Calculated properties

Within r2SCAN meta-GGA, BaPdZnGa (space group R3m) is found to have a bulk modulus B_0 of 54 GPa.
Cu5 Pd1 (space group C2/m, no. 12) was studied in r2SCAN meta-GGA, where its volume-specific absorption cross-section σ_abs/V of a small sphere in H₂O (400–700 nm) equals 23 μm²/μm³ and its volume-specific absorption cross-section σ_abs/V of a small sphere in H₂O (700–1350 nm) equals 4.1 μm²/μm³.